First-principles data

Cu3AsSe4 (P-43m), at 0.5 GPa by LAK -> density of states within about 0.2 eV of the Fermi energy 0.369 states/eV per atom
TiTa2Sb (Ama2, No. 40) by DFT-LDA (remark: doubtful: the average over energy may be far from the value at the Fermi level itself, and can even change the other way) -> density of states within about 0.2 eV of the Fermi energy 1.093 states/eV per atom
PdAuNiSn (P3m1, No. 156), on the lattice of InAuNiSn by SCAN+rVV10 -> density of states within about 0.2 eV of the Fermi energy 0.485 states/eV per atom, average electron speed at the Fermi level 4.837 10⁵ m/s
cubic Laves phase TaCr2 by DFT (PBEsol) -> density of states within about 0.2 eV of the Fermi energy 1.003 states/eV per atom
MnZn2CoSe4 (P-42m, No. 111) by DFT (PBEsol) (remark: doubtful) -> density of states within about 0.2 eV of the Fermi energy 0.567 states/eV per atom, spin polarization near EF 100 %, highest spin moment of any atom 3.342 μ_B
tetragonal tin monoxide, -1% uniaxial strain along [110] by r²SCAN+D3(BJ) -> density of states within about 0.2 eV of the Fermi energy 0.031 states/eV per atom, strain energy per atom 1.043 meV atom⁻¹, uniaxial tensile stress (negative in compression) -1.927 GPa
W2P (I4/mcm, No. 140) by HSE06 hybrid DFT -> density of states within about 0.2 eV of the Fermi energy 0.539 states/eV per atom
Zr4GaO2S (P-6m2), on the lattice of Zr4GaN2S by HSE06 hybrid DFT -> density of states within about 0.2 eV of the Fermi energy 0.593 states/eV per atom